cubic Laves phase Be2Cu; RPBE (remark: not checked against measurements); ballistic conductance per area (across the (001) plane) 0.570 ×10¹⁵ S/m²; ballistic conductance per area (across the (110) plane) 0.556 ×10¹⁵ S/m²; ballistic conductance per area (across the (111) plane) 0.548 ×10¹⁵ S/m²; ballistic conductance per area (mean over all planes) 0.560 ×10¹⁵ S/m²
Ca–Sb pair (neutral atoms, isolated), lowest-energy state found, with respect to the isolated atoms; scalar-relativistic LDA (remark: not checked against measurements); interaction energy (2 Å apart) 2.095 eV; interaction energy (2.2 Å apart) -0.092 eV; interaction energy (2.4 Å apart) -1.249 eV; interaction energy (2.6 Å apart) -1.815 eV
loss of one H atom from adsorbed AlHCl to the Ir(111) surface, leaving AlCl* and H*; harmonic transition-state theory on optB88-vdW//rev-vdW-DF2 (remark: the same calculation in rev-vdW-DF2 missed its lab check on barriers; a bond is so stretched that an adsorbate may be little more than its pieces); log10 of the forward rate constant in s⁻¹ (200 °C) 11.7; log10 of the forward rate constant in s⁻¹ (300 °C) 12.0; log10 of the forward rate constant in s⁻¹ (400 °C) 12.2
zinc- and zirconium-codoped wurtzite AlN, with 8.33% and 8.33% of cation sites occupied, respectively, fully relaxed Al40Zn4Zr4N48 supercell, one special quasi-random structure; LDA (remark: the same calculation in r2SCAN+rVV10 missed its lab check); electromechanical coupling kt² 10.1 %
hexafluoroacetylacetone (enol) adsorbed on β-Si3N4(0001) with 6.0 NH2 and 6.0 NH per nm², not dissociated, surface concentration 0.67E14 cm-2; rev-vdW-DF2//r²SCAN+rVV10 (remark: not checked against measurements; at best metastable, as a reacted form is lower in r2SCAN+rVV10); adsorption energy (negative if bound) -0.45 eV
an O vacancy near the interface of amorphous HfO2 on amorphous Al2O3, 1.9 Å into the amorphous Al2O3 from interface 1, total charge 0, reaction: the O vacancy + H2 → 2 H on its cations; RPBE + transition-state theory with a kT/h prefactor (remark: one path at one site in one model; not checked against measurements); log10 of the zero-point-corrected forward rate per second (at 125 °C) 3.5; log10 of the zero-point-corrected forward rate per second (at 400 °C) 7.6; log10 of the zero-point-corrected reverse rate per second (at 125 °C) -9.4; log10 of the zero-point-corrected reverse rate per second (at 400 °C) -0.1
gas-phase ligand exchange InCp + AlCl3 → InCl + AlCpCl2; r²SCAN-D4//ωB97X-D3(BJ) (remark: not checked against measurements); reaction enthalpy at 298 K 26.1 kJ/mol
extra ruthenium atom in fluorosilicate glass (SiOF) with F content of 7%, charge q = 0, average of all cells; PBEsol on r²SCAN geometries (remark: not checked against measurements; the glass is a bond-switching model); barrier to migrate 10 Å from its lowest site 1.47 eV
lithium- and zirconium-codoped wurtzite GaN, with 12.5% and 25% of cation sites occupied, respectively, σ = 0, monodomain, single SQS configuration, Ga30Zr12Li6N48; r2SCAN (remark: the same calculation in r2SCAN+rVV10 missed its lab check); piezoelectric constant d33 27.0 pm/V; piezoelectric constant d31 -8.9 pm/V; piezoelectric constant d15 -2.7 pm/V; piezoelectric constant d33,f of a clamped film (along c) 15.96 pm/V
m-HfO2, Ba_Hf-H_i associate, charge -1, C1 symmetry, local vibrational mode: the highest of 2, mainly a stretch of O-H; HSE06 at r²SCAN's lattice; harmonic wavenumber 3577 cm-1
gas-phase reaction Zr(MeCp)(NMe2)3 → Zr(MeCp)H(NMe2)2 + MeN=CH2; ωB97M-V//PBE0-D3(BJ) (remark: not checked against measurements; the saddle lies below the separated products); activation enthalpy at 298 K (one step) 174.4 kJ/mol; Gibbs energy of activation at 298 K and 1 bar (one step) 183 kJ/mol; Gibbs energy of activation at 500 K and 1 bar (one step) 187 kJ/mol; Gibbs energy of activation at 700 K and 1 bar (one step) 190 kJ/mol
monoclinic ZrTe3 (space group P2_1/m, no. 11), crystal structure from r2SCAN, cell edges b, a, c in order of increasing length; LAK + Boltzmann transport with a constant relaxation time (remark: the same calculation in r2SCAN missed its lab check on Hall coefficients for a constant mean free path; without dispersion, so weakly bound layers or chains may lie too far apart; a component's sign depends on the scattering that is assumed; so anisotropic that a polycrystal's value can lie far from the mean; numerically unsure, as it hardly conducts in one direction); ordinary weak-field Hall coefficient at 295 K (negative if electron-like) (averaged over directions) -16.1 ×10⁻¹⁰ m³/C
nitrogen in-diffusion at the Al-terminated (001) surface of θ-CuAl2, N coverage 5.5 nm⁻² (4 per cell), least strongly bound atom, lowest-energy adsorption site → lowest-energy subsurface site (depth ≤ 2.15 Å), others stay on the surface; RPBE + harmonic transition-state theory on rescaled rev-vdW-DF2 geometries and vibrations (remark: not checked against measurements; the saddle leads to a state with a displaced host atom); log10 of the rate constant in s⁻¹ (200 °C) -4.6; log10 of the rate constant in s⁻¹ (300 °C) -1.5; log10 of the rate constant in s⁻¹ (400 °C) 0.6
the reaction Rh(Cp)* → Rh(cyclo[CCHCHCHCH])* + H* on Si-terminated MnP-type RhSi(011) (axes b < a < c); RPBE//rev-vdW-DF2 (remark: the barrier may be too low, as DFT didn't follow the whole path); activation barrier from the adsorbed reactant 2.05 eV
single Mo atom on freestanding pristine monolayer 1T-SnS2, as adsorbed; r²SCAN+rVV10; Bader charge of Mo 1.10 e; shortest Mo-S distance 2.31 Å; shortest Mo-Sn distance 2.62 Å
MgAg2Cd (space group Fm-3m); RPBE + Boltzmann transport (remark: the same calculation in r2SCAN missed its lab check); phonon-limited resistivity at 295 K 5.30 μΩ cm; phonon-limited resistivity at 373 K 6.75 μΩ cm; phonon-limited resistivity at 673 K 12.3 μΩ cm
glassy SiO_x at x = 1.75 (Si40O70 structural model), one Ar atom, at one cell's limiting aperture, a ring window of 7 Si and 6 O atoms, centered 2.17 Å from the closest atom of the undeformed glass, nearest contact Ar–O 2.62 Å; r²SCAN+rVV10 (remark: the glass is a bond-switching model); length of the hop over the barrier 6.3 Å; largest net move of an atom of the glass in the hop over the barrier 0.1 Å; barrier of that single hop from its shallower side (at coarser settings) 1.53 eV; barrier of that single hop from its deeper side (at coarser settings) 1.71 eV
third transition state in the aqueous oxidation of the Si-Si bond of SiHF2-SiH3 (a cluster model of silicon) by HO2⁻, 3 further explicit waters, etchant at 1 mol/L, multistep oxidation; at this point: Si-O forms and Si-O breaks; B3LYP-D4/C-PCM (remark: the vibrations don't confirm a saddle); Si-Si distance (bond to the leaving group) 2.334 Å; magnitude of the imaginary frequency 21 cm-1; Si-O distance (forming bond) 2.840 Å; angle between the forming bond and the bond to the leaving group 46 degrees
Os2Al3-structured Ru2Al3(110) on both sides of 8 Cl atoms per square nanometre, layers listed bottom to top, close-packed directions aligned; r2SCAN (remark: an idealized interface); net Bader charge per area of the Cl -5.3 e/nm²
reaction Ta(Cp)* + H* → Ta* + CpH* on Al-terminated Al3Ta(110); optB88-vdW//rev-vdW-DF2 (remark: the same calculation in rev-vdW-DF2 missed its lab check; only an estimate, as no saddle converged); activation barrier from the separately adsorbed reactants 2.75 eV
cubic AlP, H_P center, defect charge +2, H in a relaxed off-site position, scattering by free carriers excluded, 1e20 defects per cm³; HSE06 (partly with r²SCAN force constants) + T-matrix and Boltzmann transport (remark: the same calculation in r2SCAN missed its lab check on dopants that give free carriers; the defect's scattering is probably a little low); lattice thermal conductivity at 300 K (free paths limited by boundaries to 20 nm) 9.37 W/(m K); lattice thermal conductivity at 300 K (free paths limited by boundaries to 100 nm) 16.5 W/(m K); lattice thermal conductivity at 300 K (free paths limited by boundaries to 1000 nm) 26.1 W/(m K)
reactant complex (RC) for WCl5 + HOSiH2OSiH2OH → W(OSiH2OSiH2OH)Cl4 + HCl in the gas phase, doublet; second reactant: a molecular model of a pair of neighbouring silanols; surface modeled: silica; ωB97X-D3(BJ); H-Cl distance (bond that the reaction forms) 2.82 Å; H-Cl Mayer bond order (bond that the reaction forms) 0.00
the reaction Ti(HI)NI* → TiNI* + HI* on N/Ti-terminated TiN(100); optB88-vdW//rev-vdW-DF2 (remark: this method puts whole depositions too far uphill); reaction energy (each species adsorbed separately) 0.42 eV
aqueous HF2⁻ etch step that breaks the Al-N bond of [Al(OH)3-NH2]⁻ (model cluster for AlN in caustic solution), 3 extra explicit H2O, [etchant] = 1 M, incoming ligand coordinates to the metal first; LC-ωPBE-D3(BJ)/SMD//B3LYP-D4 (remark: this method missed its lab check; continuum solvation is poor at so high a charge; includes the metal's uptake of water; the metal may hold too few waters); Gibbs energy of the reactant complex relative to the separated reactants (25 °C) -34.3 kJ/mol; Gibbs energy of the first transition state relative to the separated reactants (Al-F forms, 25 °C) -19.0 kJ/mol; Gibbs energy of the intermediate relative to the separated reactants (with the bond whole and a new group other than water on the metal, 25 °C) -71.7 kJ/mol; Gibbs energy of the second transition state relative to the separated reactants (Al-N breaks, 25 °C) -59.5 kJ/mol; Gibbs energy of the product complex relative to the separated reactants (25 °C) -73.4 kJ/mol
amorphous In-Ga-Zn oxide (In:Ga:Zn = 5:1:3), In atom (neighbours O at 2.13, 2.23, 2.24, 2.25, 2.26 and 2.29 Å; nearest metal Ga at 3.34 Å; 2.57 Å from the defect) at interstitial H (charge +1; as a hydroxyl; nearest metals In at 2.6 Å, Zn at 2.6 Å, In at 2.6 Å, In at 2.6 Å and In at 2.7 Å); HSE06 ΔSCF on r²SCAN geometries (remark: not checked against measurements; a learned potential made the glass; without the cell's charged background, about 0.2 eV higher per unit of positive charge); core-level In 3d binding-energy shift (relative to its element's mean in the defect-free film) 0.28 eV
gaseous AlCpCl2, name: dichloro(cyclopentadienyl)aluminium; ωB97X-D3(BJ); shortest Al-C distance (center to ligand) 2.196 Å; longest Al-C distance (center to ligand) 2.218 Å; Al-Cl distance (center to ligand) 2.117 Å; Cl-Al-Cl angle 105 degrees; smallest Cl-Al-Cp angle 127 degrees; largest Cl-Al-Cp angle 128 degrees
gaseous GeH2(CF3)⁺, singlet, cation of: dihydrido(trifluoromethyl)germanium; ωB97X-D3(BJ); zero-point energy 0.787 eV; lowest harmonic wavenumber 109 cm-1; highest harmonic wavenumber 2287 cm-1
elementary step CH3N(CH3)CH2CH2NCH3* + * → CH3N(CH3)CH2CH2NCH2* + H* on CoSi2(111) with Si termination; rev-vdW-DF2 (remark: not checked against measurements); reaction energy (each species adsorbed separately) 0.39 eV
amorphous InGaZnO4 (cooled at 270 K/ps), O atom (neighbours Ga at 1.87 Å (which has 3 O), In at 2.09 Å (5 O), In at 2.13 Å (6 O); 2.33 Å from the defect) at an O vacancy (charge +1; the missing O was bonded to 2 In and 1 Ga; nearest metals Ga at 1.3 Å, In at 2.3 Å, In at 3.0 Å, Zn at 3.1 Å and Zn at 3.6 Å); r2SCAN (remark: not checked against measurements; a learned potential made the glass; it may ionize in a larger cell; this form is never the stable one in HSE06); isotropic ¹⁷O hyperfine coupling -60.9 MHz; principal ¹⁷O hyperfine value (smallest in size) -53.1 MHz; principal ¹⁷O hyperfine value (middle in size) -53.7 MHz; principal ¹⁷O hyperfine value (largest in size) -75.7 MHz
polar orthorhombic (Pca21) HfO2 with Be on 6.25% of the cation sites and compensating vacancies on 3.12% of the O sites, 0 GPa, one Hf30Be2O62 quasirandom supercell, spatially uniform +P to −P switching, cross-plane oxygen motion through Pbcm; r2SCAN (remark: not checked against measurements); switching barrier 171.7 meV per formula unit; energy of the reversed state relative to the start, with the dopants left in place 32.1 meV per formula unit; spontaneous polarization (half the charge switched along c) 71.2 μC/cm²
transition state of the gas-phase abstraction Ni(tmeda)Cl2 + CH3 → Ni(CH3N(CH2)CH2CH2N(CH3)CH3)Cl2 + CH4, doublet path; tmeda: tetramethylethylenediamine; ωB97X-D3(BJ) (remark: spin-contaminated); magnitude of the imaginary frequency 1520 cm-1; Ni-C distance (additional bond between the two reactants) 2.10 Å; Ni-C Mayer bond order (additional bond between the two reactants) 0.61; total Hirshfeld charge on the first reactant's atoms -0.06 e; net spin population on the first reactant's atoms 1.24
H_i in amorphous Ga2O3, structure 4, 180 atoms per cell, E_F = E_C, μ = ½E(H2); HSE06 (remark: a learned potential made the glass; the activation energy is too high, to judge by measurements); lowest formation energy plus long-range migration barrier (charge +1) 1.24 eV